First-principles data

[HSE06] hexagonal MoBr₃ in P6₃/mcm: ε_∞ = 4.24, index of refraction = 2.06, birefringence = 0.468, below-bandgap Fresnel reflectance = 0.120, α_el = 14.8 Å³ per formula unit
[r2SCAN] Cu2BeSnS4 in I-42m: ε_∞ = 8.93, lattice contribution to the permittivity ε_latt = 2.45, index of refraction = 2.99, birefringence = 0.030, below-bandgap Fresnel reflectance = 0.249, α_el = 25.4 Å³ per formula unit